{"formula": "ZrSSe", "sg": "Cmc21", "xc": "r2SCAN+D3(BJ)", "cell volume per atom [Å^3/atom]": 24.4}
{"formula": "tetragonal Ni6SnTe2 (100)", "sg": "I4mm, tetragonal", "case": "7.5 Å thin film", "xc": "r2SCAN+SOC", "mean density of states in a window of roughly ±0.2 eV centred on EF [states/eV per atom]": 0.783}
{"formula": "MgCdTi2N4", "sg": "Pc", "xc": "PET-OMat-S+D3(BJ) (machine-learned potential)", "cell volume per atom [Å^3/atom]": 13.1}
{"formula": "tetragonal AgTlI2 (100)", "sg": "I4/mcm, tetragonal", "case": "12.3 Å thin film", "xc": "DFT-HSE06", "calculated lowest direct band-gap energy E_dir [eV]": 2.337}